When hexagonal BaInSn [P63/mmc] is calculated with the Boltzmann equation for a metal (on r2SCAN's electron-phonon coupling, with PBEsol's spin-orbit correction), the conduction-electron mean free path at 300 K calculated with r2SCAN plus any correction for spin-orbit interaction is 10.0 nm, the phonon-limited electrical resistivity at 300 K (r2SCAN, including any spin-orbit correction) is 119.44 micro-ohm cm, the r2SCAN resistivity of a square wire of width 8 nm at 300 K, including any spin-orbit correction is 183.6 micro-ohm cm, the Drude momentum relaxation time of electrons at 300 K in r2SCAN, with any spin-orbit coupling correction included is 16.0 fs, the resistivity along the most resistive direction divided by that along the least resistive (r²SCAN, any spin-orbit correction included) is 1.01 and the lowest principal value of ρe-ph at 300 K from r2SCAN with any correction for spin-orbit interaction is 119.06 micro-ohm cm. When MnInO3 [P63cm] is calculated with r2SCAN+U (remark: the magnetic order is undecided), the total magnetic moment per atom is 0.3 μ_B/atom. When orthorhombic Ba3MoN4 [Pbca] is calculated with hybrid DFT (HSE06), the calculated band gap Eg is 2.8 eV. When Nd5Ir2O12 [C2/m] is calculated with DFT (r2SCAN), the E_f is -2.8 eV atom⁻¹. We ran a model fitted to full electron-phonon transport (PBEsol, on bands fitted to HSE06's, with spin-orbit coupling) on tetragonal Li2SrSnTe4 [I-42m] and found that its n-type PF_max (averaged over directions, model fitted to full electron-phonon matrix elements) is 4.1 μW/(cm K²). We ran DFT (r2SCAN) on orthorhombic KY2CuS4 [Cmcm] and found that its max. principal κL (300 K, BTE, r2SCAN) is 4.43 W m⁻¹ K⁻¹. When orthorhombic Sc2GaAs [Cmcm] is calculated with r2SCAN, from the Fermi surface, the average unscreened plasma frequency is 2.83 eV. We ran DFT (r2SCAN) on CaCoC [P21/c] and found that its bulk modulus B0 is 109 GPa. We ran DFT (r2SCAN) on trigonal Li2CeAs2 [P-3m1] and found that its E_f is -1.1 eV atom⁻¹. We ran Eliashberg theory (on r2SCAN's linear response, with PBEsol's spin-orbit correction) on tetragonal Ta4Nb4Ru [I4/mmm] and found that its Sommerfeld coefficient γ (r2SCAN, SOC-corrected where applicable) is 38.92 mJ/(mol K²), its r2SCAN superconducting critical temperature from the anisotropic Eliashberg equations with any spin–orbit coupling (SOC) correction applied is 5.8 K, its dimensionless e-ph coupling constant is 0.79, its isotropic Eliashberg Tc is 5.7 K, its relative spread of the superconducting gap over the Fermi surface (r2SCAN, with any SOC correction) is 37 % and its defect-free London length λL calculated with r2SCAN, including the spin-orbit correction if any is 50 nm. We ran Boltzmann equation in r2SCAN on orthorhombic Ti3Sn7O20 [Cmmm] and found that its off-diagonal share of the lattice thermal conductivity at 300 K from r2SCAN Boltzmann transport is 5.13 %, its r2SCAN Boltzmann-transport lattice thermal conductivity anisotropy (highest/lowest direction) at 300 K is 1.28, its lowest principal lattice thermal conductivity at 300 K from the phonon Boltzmann equation with r2SCAN force constants is 14.60 W m⁻¹ K⁻¹, its mean relative spectral width of the phonon modes at 300 K from Boltzmann transport theory at the r²SCAN level is 1.45 % and its average κL (r2SCAN, 300 K) is 16.3 W m⁻¹ K⁻¹. When zinc-blende Ge0.5Si0.5 [F-43m] is calculated with AMSET without the carriers' screening of phonons (r2SCAN's bands fitted to HSE06's, with spin-orbit coupling), the Seebeck coefficient calculated with AMSET at 600 K and an electron concentration of 10¹⁹ cm⁻³ is -411 uV/K, the polar optical phonon scattering rate of electrons in the pure crystal at 600 K is 0 per ps and the POP share of the total electron scattering rate at 600 K (pure crystal) is 0.00 %. We ran hybrid DFT (HSE06) on monoclinic KSrBP2O8 [Cc] and found that its calculated smallest valence-to-conduction band separation at the same k-point is 7.31 eV and its calculated E_gap with SO coupling is 7.25 eV. We ran perturbation theory (r2SCAN) on MgCdZn2Te4 [I-4] (temperature: 900, bands: hse06, carriers: electrons, doping: 19) and found that its ε∞ (AMSET input) is 6.9. When orthorhombic ZrGeSi [Cmcm] is calculated with DFT (r2SCAN), the current spin polarisation (positive for majority spin) is 0.00 %, the smallest principal value of the plasma frequency tensor is 2.06 eV, the intraband plasma frequency maximised over crystal directions is 3.91 eV, the resistivity × mean free path (ρλ) is 29.7 10⁻¹⁶ Ω m², the ρλ figure of merit along the optimum axis is 22.6 10⁻¹⁶ Ω m² and the worst-axis ρλ product is 60.5 10⁻¹⁶ Ω m². We ran r2SCAN+rVV10 on tetragonal Mg4MnTe5 [I-4] (remark: without LO-TO splitting) and found that its maximum zone-center phonon frequency (no LO-TO splitting) is 265 cm^-1. When orthorhombic Ca3Mo2O7 [Cmc21] (element: O) is calculated with harmonic phonons (r2SCAN, with PBEsol+U's Born charges), the square root of the one-axis MSD of oxygen atoms at 0 K calculated with the r²SCAN functional is 0.0573 Å and the square root of the one-axis MSD of oxygen atoms at 298 K calculated with the r²SCAN functional is 0.084 Å. When stannite CuZn2GaSe4 is calculated with PBEsol, with the gap widened to HSE06's, the electronic part of the relative permittivity after widening the bandgap to that of HSE06 is 7.1 and the ε_static (Eg widened to the HSE06 value) is 10.0. When monoclinic Na2Pb3S4 [C2/m] (element: S, site: S2) is calculated with BSE on r2SCAN, the BSE core-exciton binding energy of the first S K-edge peak is -1.5 eV and the X-ray linear dichroism (XLD) at the sulfur K edge is 0.20 Mb. We ran DFT (r2SCAN) on GaO [Imm2] and found that its total magnetic moment per atom is 0.0 μ_B/atom. When MgHg4S5 [I-4m2] is calculated with hybrid DFT (HSE06), the total magnetic moment per atom is 0.0 μ_B/atom. When orthorhombic CdIn2GeN4 [Pmn21] is calculated with hybrid DFT (HSE06), the calculated band gap Eg is 1.4 eV. When Ti2Cu3 [I4/mmm] is calculated with DFT (r2SCAN), the rigidity modulus is 54 GPa and the Young modulus is 145 GPa. We ran r2SCAN+rVV10 on tetragonal AuSn3Se2 [I4/mmm] and found that its bulk modulus B0 is 64 GPa. We ran r2SCAN+rVV10, for the best-conducting or the mean polarisation on ZrTiTe4 [P2/m] (remark: above a zero of ε1 at 0.49 eV that is too damped to count) and found that its first plasmon energy Ep (best-conducting or mean polarisation) is 17.31 eV. We ran DFT (r2SCAN) on tetragonal Fe3Ni12Zn [P4/mmm] and found that its calculated band gap Eg is 0.0 eV. When tetragonal ScZrN2 [P4/mmm] (spin-orbit: if heavy) is calculated with isotropic Eliashberg theory in r2SCAN, the isotropic Eliashberg Tc is 1.0 K. We ran DFT (r2SCAN) on tetragonal ScNi4As2 [P42/mnm] and found that its r2SCAN resistivity of a square wire of width 8 nm at 300 K, including any spin-orbit correction is 29.4 micro-ohm cm, its Drude momentum relaxation time of electrons at 300 K in r2SCAN, with any spin-orbit coupling correction included is 15.7 fs, its r2SCAN Ziman electron-phonon resistivity at 77 K, SOC-corrected where applicable is 5.36 micro-ohm cm, its plasma frequency (r2SCAN, with any SOC correction) is 2.94 eV, its relative increase in electron-phonon resistivity with temperature at 300 K in r²SCAN (spin-orbit correction included, if any) is 0.365 % per K and its ρ_max/ρ_min over crystal directions is 2.50. When a rhombohedral Lu3Mg2CrS8(01-12) slab [R-3m] is calculated with DFT (r2SCAN), the surface energy γ is 0.7 J m-2. We ran DFT (r2SCAN) on Mg2Mn6CN [P4/mmm] and found that its rigidity modulus is 78 GPa and its Young modulus is 187 GPa. When yttrium francisite (YCu3O2(SeO3)2Cl) is calculated with r2SCAN+U with independent particles and r2SCAN+U's gap, the spread in the absorption edge across light polarizations is 0.01 eV, the high-frequency dielectric constant ε∞ in the independent-particle approximation is 4.30, the optical absorption coefficient α at 589 nm is 0.14 per μm and the theoretical maximum solar cell efficiency for a film 50 nm thick is 5.5 %. When trigonal Mn2CrO6 [P-31m] is calculated with hybrid DFT (HSE06), the calculated smallest valence-to-conduction band separation at the same k-point is 1.34 eV.